First-principles data

Task: estimate the r2SCAN+U shifted to the HSE06 gap result for Sr4Mn3O10 (Cmce).
Answer: index of refraction along a at a wavelength of 589 nm 2.18, nb(589 nm) 2.26 and nc(589 nm) 2.26

Q: What does r²SCAN give for Tl3Sc(AsO4)2 (P-3m1)?
A: The formation energy is -1.7 eV per atom.

Task: estimate the r²SCAN result for Sr2Ni4Ga3Sn (P-4m2).
Answer: DOS at the Fermi level (SOC included) 0.56 per eV per atom

Task: estimate the r2SCAN+rVV10 result for C14H19NO4 (P-1).
Answer: CBM effective mass 5.20 m_e